Computed values

ScBi2Se4 (space group R-3m, No. 166) | BEEF-vdW | near-Fermi-level density of states (DOS, window half-width ≈ 0.2 eV) 0.465 states/eV per atom